DFT results

* rhombohedral HgCd<sub>3</sub>ZnTe<sub>5</sub> (space group R3m): DFT (LDA) (remark: doubtful: it includes the strain energy of another functional's geometry) ΔE<sub>f</sub> -0.29 eV atom⁻¹
* orthorhombic Li<sub>4</sub>CuNCl<sub>2</sub> (space group Immm): PET-OMat-S (machine-learned potential) B<sub>0</sub> 37 GPa